Calculated properties

compound, space group, functional, result
F₈HgO₂V₂, P1̄, r²SCAN + spin-orbit coupling, valence-band spin splitting 0.00 meV; spin-splitting coefficient α_VB 0.00 eV Å; conduction band spin-splitting energy 0.00 meV; spin-splitting parameter α of the conduction band 0.00 eV Å
B₂Cs₂LaLiO₆, Pbcm, r²SCAN + spin-orbit coupling, valence-band spin splitting 0.00 meV; spin-splitting coefficient α_VB 0.00 eV Å; conduction band spin-splitting energy 0.00 meV; spin-splitting parameter α of the conduction band 0.00 eV Å
C₅H₅NO₅S, P2₁2₁2₁, r²SCAN + spin-orbit coupling, valence-band spin splitting 0.00 meV; conduction band spin-splitting energy 0.00 meV
KLi₂S₆Sc₃, C2/m, r²SCAN + spin-orbit coupling, valence-band spin splitting 0.00 meV; spin-splitting coefficient α_VB 0.00 eV Å; conduction band spin-splitting energy 0.00 meV; spin-splitting parameter α of the conduction band 0.00 eV Å
B₂BaSe₆Si, P1, r²SCAN + spin-orbit coupling, valence-band spin splitting 9 meV; spin-splitting coefficient α_VB 0.20 eV Å; conduction band spin-splitting energy 0.00 meV; spin-splitting parameter α of the conduction band 0.07 eV Å
C₆H₇NO₂, P1̄, r²SCAN + spin-orbit coupling, valence-band spin splitting 0.00 meV; spin-splitting coefficient α_VB 0.00 eV Å; conduction band spin-splitting energy 0.00 meV; spin-splitting parameter α of the conduction band 0.00 eV Å
Sr2(OH)2IBr, Cm, r²SCAN + spin-orbit coupling, valence-band spin splitting 9 meV; spin-splitting coefficient α_VB 0.12 eV Å; conduction band spin-splitting energy 0.00 meV
As₂BaO₇Zn, P2₁/c, r²SCAN + spin-orbit coupling, valence-band spin splitting 0.00 meV; spin-splitting coefficient α_VB 0.00 eV Å; conduction band spin-splitting energy 0.00 meV; spin-splitting parameter α of the conduction band 0.00 eV Å
O₇STeTh, P2₁/c, r²SCAN + spin-orbit coupling, valence-band spin splitting 0.00 meV; spin-splitting coefficient α_VB 0.00 eV Å; conduction band spin-splitting energy 0.00 meV; spin-splitting parameter α of the conduction band 0.00 eV Å
C₄H₉NO₃, P2₁2₁2₁, r²SCAN + spin-orbit coupling, valence-band spin splitting 1 meV; conduction band spin-splitting energy 0.00 meV
Li2Pb(OH)6, P21/c, r²SCAN + spin-orbit coupling, valence-band spin splitting 0.00 meV; spin-splitting coefficient α_VB 0.00 eV Å; conduction band spin-splitting energy 0.00 meV; spin-splitting parameter α of the conduction band 0.00 eV Å
C₄H₄N₂, P2₁/c, r²SCAN + spin-orbit coupling, valence-band spin splitting 0.00 meV; spin-splitting coefficient α_VB 0.00 eV Å; conduction band spin-splitting energy 0.00 meV; spin-splitting parameter α of the conduction band 0.00 eV Å
CuPt-ordered GaInP₂, R3m, r²SCAN + spin-orbit coupling, valence-band spin splitting 0.00 meV; conduction band spin-splitting energy 0.00 meV
AgCr₂O₈Y, I4̄m2, r²SCAN + spin-orbit coupling, valence-band spin splitting 0.00 meV; conduction band spin-splitting energy 0.00 meV
AuMgNaTe₂, P2/c, r²SCAN + spin-orbit coupling, valence-band spin splitting 0.00 meV; spin-splitting coefficient α_VB 0.00 eV Å; conduction band spin-splitting energy 0.00 meV; spin-splitting parameter α of the conduction band 0.00 eV Å
AgKS₂SeZr, P2₁/m, r²SCAN + spin-orbit coupling, valence-band spin splitting 0.00 meV; spin-splitting coefficient α_VB 0.00 eV Å; conduction band spin-splitting energy 0.00 meV; spin-splitting parameter α of the conduction band 0.00 eV Å
AlCa₃P₃, Cmce, r²SCAN + spin-orbit coupling, valence-band spin splitting 0.00 meV; spin-splitting coefficient α_VB 0.00 eV Å; conduction band spin-splitting energy 0.00 meV; spin-splitting parameter α of the conduction band 0.00 eV Å
BaCaAs2, P-6m2, r²SCAN + spin-orbit coupling, valence-band spin splitting 0.00 meV; conduction band spin-splitting energy 0.00 meV
C₁₈H₁₃BrO₂S, P2₁, r²SCAN + spin-orbit coupling, valence-band spin splitting 0.00 meV; conduction band spin-splitting energy 0.00 meV
Ba₂GeS₂Te₂, P2₁/m, r²SCAN + spin-orbit coupling, valence-band spin splitting 0.00 meV; spin-splitting coefficient α_VB 0.00 eV Å; conduction band spin-splitting energy 0.00 meV; spin-splitting parameter α of the conduction band 0.00 eV Å
C₁₄H₁₀O₈, C2/c, r²SCAN + spin-orbit coupling, valence-band spin splitting 0.00 meV; spin-splitting coefficient α_VB 0.00 eV Å; conduction band spin-splitting energy 0.00 meV; spin-splitting parameter α of the conduction band 0.00 eV Å
HfO₁₂Tl₂U₃, R3̄m, r²SCAN + spin-orbit coupling, valence-band spin splitting 0.00 meV; spin-splitting coefficient α_VB 0.00 eV Å; conduction band spin-splitting energy 0.00 meV; spin-splitting parameter α of the conduction band 0.00 eV Å
C₂Hg₂I₄S₃, P2₁/c, r²SCAN + spin-orbit coupling, valence-band spin splitting 0.00 meV; spin-splitting coefficient α_VB 0.00 eV Å; conduction band spin-splitting energy 0.00 meV; spin-splitting parameter α of the conduction band 0.00 eV Å
RbTaOCl4, C2, r²SCAN + spin-orbit coupling, valence-band spin splitting 3 meV; conduction band spin-splitting energy 7 meV; spin-splitting parameter α of the conduction band 0.08 eV Å